First-principles data

| crystal | space group | method | result |
|---|---|---|---|
| As₂Se₂S | #12 | r²SCAN+rVV10 | conduction-band density-of-states effective mass 0.29 m0; effective density of states in the conduction band at 300 K 4e+18 cm⁻³; energy difference between the first and second conduction bands 0.53 eV; valence-band hole effective mass 0.76 m0; valence band DOS mass 1.3 m0; 300 K effective density of valence-band states N_V 3.9e+19 cm⁻³ |
| Ba₃B₂Se₆ | #12 | r²SCAN+rVV10 | conduction-band density-of-states effective mass 2.1 m0; effective density of states in the conduction band at 300 K 7.7e+19 cm⁻³; energy difference between the first and second conduction bands 0.17 eV; valence-band hole effective mass 0.56 m0; valence band DOS mass 1.1 m0; 300 K effective density of valence-band states N_V 2.9e+19 cm⁻³ |
| Ta₄Co₅Sb₅ | #82 | DFT (r2SCAN) | conduction-band density-of-states effective mass 4.1 m0; effective density of states in the conduction band at 300 K 2.1e+20 cm⁻³; energy difference between the first and second conduction bands 0.02 eV; valence-band hole effective mass 2.4 m0; valence band DOS mass 7.1 m0; 300 K effective density of valence-band states N_V 4.8e+20 cm⁻³ |
| CsTcH₂F₈ | #2 | DFT (r2SCAN) | conduction-band density-of-states effective mass 20 m0; effective density of states in the conduction band at 300 K 2.2e+21 cm⁻³; energy separation to the next conduction band of the same spin 3.85 eV; ΔE from CBM to opposite-spin CBM 0.88 eV; valence-band hole effective mass 47 m0; valence band DOS mass 18 m0 |
| CsLiPuBr₅ | #15 | r²SCAN+rVV10 | conduction-band density-of-states effective mass 9.0 m0; effective density of states in the conduction band at 300 K 6.8e+20 cm⁻³; energy separation to the next conduction band of the same spin 0.00 eV; ΔE from CBM to opposite-spin CBM 1.66 eV; valence-band hole effective mass 46 m0; valence band DOS mass 13 m0 |
| Ba₂Zr₃O₈ | #12 | DFT (r2SCAN) | conduction-band density-of-states effective mass 2.2 m0; effective density of states in the conduction band at 300 K 8.4e+19 cm⁻³; energy difference between the first and second conduction bands 0.12 eV; valence-band hole effective mass 3.5 m0; valence band DOS mass 8.2 m0; 300 K effective density of valence-band states N_V 5.9e+20 cm⁻³ |
| C10H10Cl4N4Zn | C2/c | r²SCAN+rVV10 | conduction-band density-of-states effective mass 4.1 m0; effective density of states in the conduction band at 300 K 2.1e+20 cm⁻³; energy difference between the first and second conduction bands 0.15 eV; valence-band hole effective mass 23 m0; valence band DOS mass 15 m0; 300 K effective density of valence-band states N_V 1.4e+21 cm⁻³ |
| KBiW2O8 | C2/c | DFT (r2SCAN) | conduction-band density-of-states effective mass 3.5 m0; effective density of states in the conduction band at 300 K 1.7e+20 cm⁻³; energy difference between the first and second conduction bands 0.19 eV; valence-band hole effective mass 1.2 m0; valence band DOS mass 2.1 m0; 300 K effective density of valence-band states N_V 7.7e+19 cm⁻³ |
| Ca2LaPaN4 | P2/m | DFT (r2SCAN) | conduction-band density-of-states effective mass 0.70 m0; effective density of states in the conduction band at 300 K 1.5e+19 cm⁻³; energy difference between the first and second conduction bands 0.22 eV; valence-band hole effective mass 3.2 m0; valence band DOS mass 7.9 m0; 300 K effective density of valence-band states N_V 5.5e+20 cm⁻³ |
| (H₃O)₂GeF₆·2H₂O | #14 | r²SCAN+rVV10 | conduction-band density-of-states effective mass 0.59 m0; effective density of states in the conduction band at 300 K 1.1e+19 cm⁻³; energy difference between the first and second conduction bands 1.12 eV; valence-band hole effective mass 6.6 m0; valence band DOS mass 9.5 m0; 300 K effective density of valence-band states N_V 7.4e+20 cm⁻³ |
| BaAgInF₆ | #149 | DFT (r2SCAN) | conduction-band density-of-states effective mass 0.59 m0; effective density of states in the conduction band at 300 K 1.1e+19 cm⁻³; energy difference between the first and second conduction bands 3.65 eV; valence band DOS mass 45 m0; 300 K effective density of valence-band states N_V 7.6e+21 cm⁻³; valence-band separation E_v1 − E_v2 0.00 eV |
| NaCr₃S₅ | #12 | DFT (r2SCAN) | conduction-band density-of-states effective mass 2.6 m0; effective density of states in the conduction band at 300 K 1.1e+20 cm⁻³; energy separation to the next conduction band of the same spin 0.03 eV; valence-band hole effective mass 3.1 m0; valence band DOS mass 3.2 m0; 300 K effective density of valence-band states N_V 1.4e+20 cm⁻³ |
| YFe₂CmO₆ | #26 | r²SCAN+U | conduction-band density-of-states effective mass 4.8 m0; effective density of states in the conduction band at 300 K 2.7e+20 cm⁻³; energy separation to the next conduction band of the same spin 0.02 eV; valence-band hole effective mass 5.4 m0; valence band DOS mass 6.3 m0; 300 K effective density of valence-band states N_V 4e+20 cm⁻³ |
| RbTlFe₂I₈ | #12 | r²SCAN+U+rVV10 | conduction-band density-of-states effective mass 8.3 m0; effective density of states in the conduction band at 300 K 6e+20 cm⁻³; energy separation to the next conduction band of the same spin 0.00 eV; valence-band hole effective mass 3.0 m0; valence band DOS mass 5.2 m0; 300 K effective density of valence-band states N_V 3e+20 cm⁻³ |
| V4O3F9 | P1 | r²SCAN+U | conduction-band density-of-states effective mass 5.6 m0; effective density of states in the conduction band at 300 K 3.3e+20 cm⁻³; energy separation to the next conduction band of the same spin 0.33 eV; ΔE from CBM to opposite-spin CBM 0.43 eV; valence-band hole effective mass 7.3 m0; valence band DOS mass 6.8 m0 |
| C20H14OS | P21/m | r²SCAN+rVV10 | conduction-band density-of-states effective mass 7.4 m0; effective density of states in the conduction band at 300 K 5.1e+20 cm⁻³; energy difference between the first and second conduction bands 0.08 eV; valence-band hole effective mass 3.7 m0; valence band DOS mass 3.1 m0; 300 K effective density of valence-band states N_V 1.3e+20 cm⁻³ |
| K₂PdH₂F₈ | #14 | DFT (r2SCAN) | conduction-band density-of-states effective mass 10 m0; effective density of states in the conduction band at 300 K 8.2e+20 cm⁻³; energy difference between the first and second conduction bands 0.00 eV; valence-band hole effective mass 12 m0; valence band DOS mass 19 m0; 300 K effective density of valence-band states N_V 2.1e+21 cm⁻³ |
| CsCeS₂ | #194 | r²SCAN+rVV10 | conduction-band density-of-states effective mass 1.0 m0; effective density of states in the conduction band at 300 K 2.6e+19 cm⁻³; energy separation to the next conduction band of the same spin 0.14 eV; ΔE from CBM to opposite-spin CBM 0.14 eV; valence-band hole effective mass 37 m0; valence band DOS mass 20 m0 |
| C₅H₈N₂O₃ | #4 | r²SCAN+rVV10 | conduction-band density-of-states effective mass 5.8 m0; effective density of states in the conduction band at 300 K 3.5e+20 cm⁻³; energy difference between the first and second conduction bands 0.26 eV; valence-band hole effective mass 6.0 m0; valence band DOS mass 5.9 m0; 300 K effective density of valence-band states N_V 3.6e+20 cm⁻³ |
| K₃Cr(OH)₆ | #167 | r²SCAN+U | conduction-band density-of-states effective mass 0.58 m0; effective density of states in the conduction band at 300 K 1.1e+19 cm⁻³; energy separation to the next conduction band of the same spin 0.68 eV; valence-band hole effective mass 39 m0; valence band DOS mass 26 m0; 300 K effective density of valence-band states N_V 3.4e+21 cm⁻³ |
| C₁₀H₁₈CdN₄O₈ | #12 | r²SCAN+rVV10 | conduction-band density-of-states effective mass 7.0 m0; effective density of states in the conduction band at 300 K 4.7e+20 cm⁻³; energy difference between the first and second conduction bands 0.00 eV; valence-band hole effective mass 5.2 m0; valence band DOS mass 7.3 m0; 300 K effective density of valence-band states N_V 5e+20 cm⁻³ |
| K₃InSe₃ | #12 | r²SCAN+rVV10 | conduction-band density-of-states effective mass 0.31 m0; effective density of states in the conduction band at 300 K 4.3e+18 cm⁻³; energy difference between the first and second conduction bands 1.04 eV; valence-band hole effective mass 3.0 m0; valence band DOS mass 2.6 m0; 300 K effective density of valence-band states N_V 1.1e+20 cm⁻³ |
| LaYCu2O2Se2 | P4mm | DFT (r2SCAN) | conduction-band density-of-states effective mass 0.33 m0; effective density of states in the conduction band at 300 K 4.8e+18 cm⁻³; energy difference between the first and second conduction bands 0.18 eV; valence-band hole effective mass 0.87 m0; valence band DOS mass 2.1 m0; 300 K effective density of valence-band states N_V 7.9e+19 cm⁻³ |
| GeSe | I4/m | r²SCAN+rVV10 | conduction-band density-of-states effective mass 1.8 m0; effective density of states in the conduction band at 300 K 6.3e+19 cm⁻³; energy difference between the first and second conduction bands 0.41 eV; valence-band hole effective mass 0.25 m0; valence band DOS mass 2.5 m0; 300 K effective density of valence-band states N_V 1e+20 cm⁻³ |
| Rb₃AsO₃S | #11 | DFT (r2SCAN) | conduction-band density-of-states effective mass 0.44 m0; effective density of states in the conduction band at 300 K 7.3e+18 cm⁻³; energy difference between the first and second conduction bands 1.07 eV; valence-band hole effective mass 14 m0; valence band DOS mass 14 m0; 300 K effective density of valence-band states N_V 1.3e+21 cm⁻³ |
| AcWO₄F | #12 | DFT (r2SCAN) | conduction-band density-of-states effective mass 1.5 m0; effective density of states in the conduction band at 300 K 4.6e+19 cm⁻³; energy difference between the first and second conduction bands 0.27 eV; valence-band hole effective mass 20 m0; valence band DOS mass 13 m0; 300 K effective density of valence-band states N_V 1.1e+21 cm⁻³ |
| K2NbCl4F2 | C2/m | r²SCAN+rVV10 | conduction-band density-of-states effective mass 8.9 m0; effective density of states in the conduction band at 300 K 6.6e+20 cm⁻³; energy separation to the next conduction band of the same spin 0.00 eV; valence band DOS mass 21 m0; 300 K effective density of valence-band states N_V 2.4e+21 cm⁻³; energy separation to the next valence band of the same spin 2.24 eV |
| La₄Al₆O₁₅ | #15 | DFT (r2SCAN) | conduction-band density-of-states effective mass 0.60 m0; effective density of states in the conduction band at 300 K 1.2e+19 cm⁻³; energy difference between the first and second conduction bands 0.05 eV; valence-band hole effective mass 13 m0; valence band DOS mass 14 m0; 300 K effective density of valence-band states N_V 1.4e+21 cm⁻³ |
| PbV(PO₄)₂ | #12 | r²SCAN+U | conduction-band density-of-states effective mass 12 m0; effective density of states in the conduction band at 300 K 9.9e+20 cm⁻³; energy separation to the next conduction band of the same spin 0.07 eV; valence-band hole effective mass 8.0 m0; valence band DOS mass 14 m0; 300 K effective density of valence-band states N_V 1.3e+21 cm⁻³ |
| C₁₃H₁₂ClCuN₉S | #36 | r²SCAN+rVV10 | conduction-band density-of-states effective mass 18 m0; effective density of states in the conduction band at 300 K 2e+21 cm⁻³; energy separation to the next conduction band of the same spin 0.00 eV; ΔE from CBM to opposite-spin CBM 1.48 eV; valence-band hole effective mass 12 m0; valence band DOS mass 7.1 m0 |
| Ba₃Zr₂S₇ | #139 | r²SCAN+rVV10 | conduction-band density-of-states effective mass 0.74 m0; effective density of states in the conduction band at 300 K 1.6e+19 cm⁻³; energy difference between the first and second conduction bands 0.06 eV; valence-band hole effective mass 1.1 m0; valence band DOS mass 1.9 m0; 300 K effective density of valence-band states N_V 6.5e+19 cm⁻³ |
| TlOsTaO₆ | #8 | DFT (r2SCAN) | conduction-band density-of-states effective mass 4.3 m0; effective density of states in the conduction band at 300 K 2.2e+20 cm⁻³; energy separation to the next conduction band of the same spin 0.05 eV; ΔE from CBM to opposite-spin CBM 0.09 eV; valence-band hole effective mass 4.8 m0; valence band DOS mass 3.8 m0 |